Simulation summary

We ran r2SCAN+rVV10 on an O atom (bonded to C, and to Ti of the surface) of intact adsorbed CoCp(CO)2 on bare anatase-phase TiO2 (101) substrate (coverage 0.86 per nm²) and found that its bond length O-C is 1.16 Å, its bond length O-Ti (to the surface) is 2.39 Å and its height above the adsorbate-free surface's top heavy atom is 1.4 Å. When an O atom (in C4H10O2Si; bonded to C and Si; accepting an H bond from O; one of 2 alike) of the adsorbed product of the step O-H* + O-Si(OEt)3* → (O)2Si(OEt)2* + EtOH (earlier: Si(OEt)4 binds at O-H and loses OEt as EtOH) on hydroxylated (0001) surface of α-Al2O3 with a bridging OH density of 15.3 nm⁻² (coverage 0.73 per nm²) is calculated with r2SCAN+rVV10 (remark: the product may have lower forms), the bond length O-C is 1.44 Å, the bond length O-Si is 1.64 Å, the hydrogen-bond length from H to its acceptor (accepted from O) is 1.91 Å and the height above the adsorbate-free surface's top heavy atom is 2.2 Å. We ran r2SCAN+rVV10 on an O atom (in C2H6InO; bonded to C and In; accepting an H bond from O) of the adsorbed product of the step O-InMe2* + H2O2 → O-InMe(OMe)* + H2O (earlier: InMe3 binds at O-H and loses Me as CH4) on In2O3(111) (bixbyite, hydroxylated, bridging OH: 3.4 nm⁻²) (coverage 0.56 per nm²) (remark: the product may have lower forms) and found that its bond length O-C is 1.42 Å, its bond length O-In is 2.07 Å, its hydrogen-bond length from H to its acceptor (accepted from O) is 1.63 Å and its height above the adsorbate-free surface's top heavy atom is 1.8 Å. We ran r2SCAN+rVV10 on an O atom (bonded to C and Si) of intact adsorbed Si(OEt)4 on clean W(110) surface (coverage 0.88 per nm²) (remark: partly dissociated, with a bond stretched by over 18%; at best metastable, as a reacted form is lower) and found that its bond length O-C is 1.43 Å, its bond length O-Si is 1.65 Å and its height above the adsorbate-free surface's top heavy atom is 3.8 Å. When an O atom (in C4H9O2Sb; bonded to C and Sb; accepting an H bond from O; one of 2 alike) of the adsorbed product of the step O-Sb(OEt)2* + H → O-Sb(OEt)(OCHMe)* + H2 (earlier: Sb(OEt)3 binds at O-H and loses OEt as EtOH) on (101) surface of α-cristobalite SiO2 with a single-silanol density of 4.9 nm⁻² (coverage 0.61 per nm²) is calculated with r2SCAN+rVV10 (remark: the product may have lower forms), the bond length O-C is 1.44 Å, the bond length O-Sb is 1.98 Å, the hydrogen-bond length from H to its acceptor (accepted from O) is 1.66 Å and the height above the adsorbate-free surface's top heavy atom is 1.4 Å. When an O atom (bonded to C, and to Hf of the surface; accepting an H bond from O) of intact adsorbed hexafluoroacetylacetone (enol) on amorphous HfO2 with 6.7 F atoms/nm² (coverage 0.84 per nm²) is calculated with r2SCAN+rVV10 (remark: one small patch, and a learned potential made the glass; the surface is metastable, as it has a lower form; a bond of the surface opens), the bond length O-C is 1.36 Å, the bond length O-Hf (to the surface) is 2.07 Å, the hydrogen-bond length from H to its acceptor (accepted from O) is 1.82 Å and the height above the adsorbate-free surface's top heavy atom is -1.5 Å. We ran r2SCAN+rVV10 on an O atom (bonded to C and Si, and to Cu of the surface; one of 2 alike) of intact adsorbed SiMe2(OMe)2 on bare Cu(111) (coverage 1.14 per nm²) and found that its bond length O-C is 1.43 Å, its bond length O-Si is 1.66 Å, its bond length O-Cu (to the surface) is 2.32 Å and its height above the adsorbate-free surface's top heavy atom is 2.4 Å.